Computed values

When tantalum incorporated on the vanadium sublattice in Al4O7V in Cmcm (1 of 4 replaced) is calculated with PBEsol (remark: doubtful: the moment doesn't fit the electron count, so bands are partly filled on this k-mesh), the total spin magnetic moment of the cell is 6.317 μ_B and the max. atomic spin moment m_s is 2.265 μ_B.
When neutral nickel on the cobalt site (next to 6 Co, 1 Mo, 2 Ni and 3 Ti) in Co6MoNi3Ti2 in R3m (36-atom simulation cell, with respect to the elemental phases) is calculated with PBEsol, the defect formation energy is -0.2 eV.
When neutral scandium on the gallium site in AlGaN3Sc in P63mc (36-atom simulation cell, with respect to the elemental phases) is calculated with HSE06 (remark: doubtful: it includes the strain energy of another functional's geometry), the defect formation energy is -2.5 eV.
When a neutral aluminum vacancy defect (site 2 of 2) in Al2CuPt2Ru in P-4m2 (24-atom host supercell) is calculated with vdW-DF2, the average DOS within approximately ±0.4 eV of the Fermi level is 0.847 states/eV per atom.